* trigonal Fe$_{5}$Rh [P$\bar{3}$m1], neutral Rh vacancy, 36-atom cell, Fe-rich: PET-OMat-S (machine-learned potential) defect formation enthalpy ΔH$_{f}$ 2.2 eV
* rhombohedral Ag$_{4}$Al$_{3}$ [R3], neutral Ag vacancy (site 2 of 2), 28-atom cell, Ag-rich: PBEsol defect formation enthalpy ΔH$_{f}$ 0.8 eV
* WMo2Ru5 [Fmm2], neutral Ru-on-Mo antisite, 32-atom cell, from the pure elements: rev-vdW-DF2 (remark: doubtful: it includes the strain energy of another functional's geometry) defect formation enthalpy ΔH$_{f}$ -0.2 eV
* tetragonal La$_{2}$SbTe$_{3}$ [P4/nmm], neutral Te vacancy (site 3 of 3), 24-atom cell, from the pure elements: PBEsol (remark: doubtful) defect formation enthalpy ΔH$_{f}$ 3.0 eV
* cubic Ni$_{6}$Zn$_{2}$C [Fm$\bar{3}$m], neutral Zn vacancy, 36-atom cell, from the pure elements: r2SCAN defect formation enthalpy ΔH$_{f}$ 2.5 eV
* tetragonal Ti$_{2}$MnIr$_{2}$CuGa$_{2}$ [P$\bar{4}$m2], neutral Ir-on-Cu antisite, 32-atom cell, from the pure elements: rev-vdW-DF2 (remark: doubtful: it includes the strain energy of another functional's geometry) defect formation enthalpy ΔH$_{f}$ -0.7 eV
* Mg3Zr [P4/mmm], neutral Mg vacancy (next to 12 Mg), 48-atom cell, Zr-rich: SOGGA defect formation enthalpy ΔH$_{f}$ 1.1 eV
* monoclinic In$_{3}$Al$_{3}$As$_{4}$Sb$_{2}$ [Cm], neutral As vacancy (site 4 of 4), 36-atom cell, from the pure elements: vdW-DF-cx (remark: doubtful: it includes the strain energy of another functional's geometry) defect formation enthalpy ΔH$_{f}$ 2.2 eV
* triclinic Sr$_{2}$ZrTaO$_{6}$ [P$\bar{1}$], neutral O vacancy (site 1 of 3), 30-atom cell, from the pure elements: HSE06 (remark: doubtful: it includes the strain energy of another functional's geometry) defect formation enthalpy ΔH$_{f}$ 6.5 eV
* monoclinic ZrTiAu$_{6}$ [C2/m], neutral Zr vacancy, 32-atom cell, from the pure elements: PET-OMAD-S (machine-learned potential) defect formation enthalpy ΔH$_{f}$ 2.8 eV
* tetragonal ZrTi$_{3}$Pd$_{12}$ [P4/mmm], neutral Zr-on-Pd antisite (site 1 of 5), 32-atom cell, from the pure elements: HSE06 (remark: doubtful: it includes the strain energy of another functional's geometry) defect formation enthalpy ΔH$_{f}$ 2.5 eV
* tetragonal Cd$_{3}$Se$_{2}$Te [I$\bar{4}$m2], neutral interstitial O, 30-atom cell, from the pure elements: TM (remark: doubtful: it includes the strain energy of another functional's geometry) defect formation enthalpy ΔH$_{f}$ -0.1 eV
* trigonal Ta$_{3}$Nb$_{3}$W$_{2}$C$_{4}$ [P3m1], neutral C vacancy (next to 6 Ta), 48-atom cell, from the pure elements: r2SCAN+SOC (remark: doubtful: it includes the strain energy of another functional's geometry) defect formation enthalpy ΔH$_{f}$ 3.1 eV
* orthorhombic In$_{2}$TiO$_{5}$ [Cmcm], neutral Ti self-interstitial, 32-atom cell, from the pure elements: HSE06 defect formation enthalpy ΔH$_{f}$ -0.2 eV
* monoclinic CdIn$_{2}$S$_{2}$Se$_{2}$ [C2], neutral Cd vacancy, 35-atom cell, from the pure elements: r2SCAN+D3(BJ) (remark: doubtful: it includes the strain energy of another functional's geometry) defect formation enthalpy ΔH$_{f}$ 4.1 eV
* Eu3GaO6 [Cmc21], neutral O vacancy (site 4 of 4), 40-atom cell, from the pure elements: MACE-MPA-0+D3(BJ) (machine-learned potential) defect formation enthalpy ΔH$_{f}$ 1.7 eV
* SiGe [C2], neutral Ge vacancy (site 3 of 3), 30-atom cell, Ge-rich: r2SCAN defect formation enthalpy ΔH$_{f}$ 3.6 eV
* trigonal CdHg$_{3}$Zn$_{2}$S$_{6}$ [P3m1], neutral S vacancy (site 1 of 6), 36-atom cell, from the pure elements: HSE06 defect formation enthalpy ΔH$_{f}$ 1.9 eV
* MgTi2Pt2 [P4/mbm], neutral C interstitial, 30-atom cell, from the pure elements: HSE06 (remark: doubtful: it includes the strain energy of another functional's geometry) defect formation enthalpy ΔH$_{f}$ -0.1 eV
* Ag6SnSb [P4/mmm], neutral Sb vacancy, 32-atom cell, from the pure elements: r2SCAN defect formation enthalpy ΔH$_{f}$ 0.9 eV
* Ti5GeSi2 [Ama2], neutral Ti-on-Ge antisite, 32-atom cell, from the pure elements: PBEsol defect formation enthalpy ΔH$_{f}$ 3.0 eV
* tetragonal Rb$_{2}$CaCl$_{2}$I$_{2}$ [I4/mmm], neutral Rb-on-Ca antisite, 35-atom cell, from the pure elements: LDA (remark: doubtful: it includes the strain energy of another functional's geometry) defect formation enthalpy ΔH$_{f}$ 3.9 eV
* Cd2HgZnSe4 [Amm2], neutral Cd vacancy, 32-atom cell, from the pure elements: MACE-MPA-0+D3(BJ) (machine-learned potential) defect formation enthalpy ΔH$_{f}$ 1.9 eV
* tetragonal Sr$_{2}$Pd$_{4}$Sn$_{3}$As [P$\bar{4}$m2], neutral Sn vacancy (5-fold site), 30-atom cell, from the pure elements: PBEsol (remark: doubtful) defect formation enthalpy ΔH$_{f}$ 2.2 eV
* La6CN2O3 [C2/m], neutral La vacancy (next to 3 N and 3 O), 36-atom cell, from the pure elements: PBEsol defect formation enthalpy ΔH$_{f}$ 3.2 eV
* orthorhombic Y$_{4}$CoGa$_{3}$ [Pmm2], neutral Ga vacancy (site 1 of 3), 32-atom cell, from the pure elements: r2SCAN+rVV10 defect formation enthalpy ΔH$_{f}$ 2.2 eV
* Pb7Se6Te [R-3m], neutral Se vacancy (site 2 of 3), 42-atom cell, from the pure elements: PBEsol defect formation enthalpy ΔH$_{f}$ 2.2 eV
* tetragonal PdCuIn$_{4}$ [I422], neutral Cu vacancy, 24-atom cell, from the pure elements: PBEsol defect formation enthalpy ΔH$_{f}$ 0.5 eV
* tetragonal Sr$_{2}$Zn$_{3}$InAl$_{4}$ [P$\bar{4}$m2], neutral Al vacancy (site 3 of 3), 30-atom cell, from the pure elements: PET-OMat-S (machine-learned potential) defect formation enthalpy ΔH$_{f}$ 0.5 eV
* tetragonal CaPtAuAl$_{2}$ [P4/nmm], neutral Al vacancy (5-fold site), 30-atom cell, from the pure elements: PBEsol defect formation enthalpy ΔH$_{f}$ 1.5 eV
* tetragonal Pt$_{9}$InSn$_{2}$ [P4/mmm], neutral Pt-on-Sn antisite, 24-atom cell, from the pure elements: PET-OMat-S (machine-learned potential) defect formation enthalpy ΔH$_{f}$ 1.8 eV
* Sc3Zn9Al2 [C2/m], neutral Zn-on-Al antisite, 28-atom cell, from the pure elements: PBEsol defect formation enthalpy ΔH$_{f}$ 0.2 eV